Simulation summary

r2SCAN gives Ni3Pt7 (C2/m) a D(EF) with spin-orbit interaction of 1.03 per eV per atom and a binding energy per atom relative to free atoms (SOC included) of 5.06 eV atom⁻¹.
r2SCAN+rVV10 predicts that K4Ac3NpTe8 (R-3m) has a magnetization M of 0.2 Bohr magnetons per atom.
r2SCAN gives Pd5AgAu4 (P4/mmm) a volume per atom of 16 A^3/atom.
r2SCAN predicts that Ti4CrSb2 (I4/mcm) has a Ti atomic magnetic moment μ(Ti) of 0.20 μB, a Cr atomic magnetic moment μ(Cr) of -0.76 μB and a Sb atomic magnetic moment μ(Sb) of -0.03 μB.